Crystal & Symmetry & Method & Remark & Result \\
\hline
SnSiO$_4$ & Pmn2$_1$, #31 & GGA-PBEsol & - & one-third of the trace of the high-frequency dielectric tensor 4.074; long-wavelength index of refraction (isotropic average) 2.018 \\
AsF$_5$ & I4/m, #87 & PBE+D3(BJ) & - & one-third of the trace of the high-frequency dielectric tensor 2.089; long-wavelength index of refraction (isotropic average) 1.445; birefringence Δn (n$_e$ − n$_o$) 0.092 \\
Sn$_2$SiGeO$_8$ & Immm, #71 & GGA-PBE & doubtful & one-third of the trace of the high-frequency dielectric tensor 4.474 \\
Mg$_2$Zn$_2$SnSiO$_8$ & Imm2, #44 & GGA-PBEsol & - & one-third of the trace of the high-frequency dielectric tensor 4.040; long-wavelength index of refraction (isotropic average) 2.010 \\
LaOI & P4/nmm, #129 & PBE+D3(BJ) & - & one-third of the trace of the high-frequency dielectric tensor 5.005; long-wavelength index of refraction (isotropic average) 2.237; birefringence Δn (n$_e$ − n$_o$) -0.122 \\
HfZr2TiO8 & P-42m & GGA-PBE & - & one-third of the trace of the high-frequency dielectric tensor 5.693 \\
scandium yttrium oxide (ScYO$_3$) & Cm, #8 & GGA-PBEsol & - & one-third of the trace of the high-frequency dielectric tensor 4.435; long-wavelength index of refraction (isotropic average) 2.106 \\
Ga$_6$P$_5$N & P31m, #157 & GGA-PBE & doubtful & one-third of the trace of the high-frequency dielectric tensor 10.29; long-wavelength index of refraction (isotropic average) 3.207 \\